Simulation summary

Formula; Theory; Interfacial energy γ [J/m^2]
YIr/InGaAs2(001) contact; r2SCAN meta-GGA; -0.28
Pt/AlSb(110) contact; r2SCAN meta-GGA; -2.78
YSi/AlP(110) contact; r2SCAN meta-GGA; -0.34
Ir2Si/GaAs(001) contact; r2SCAN meta-GGA; 0.90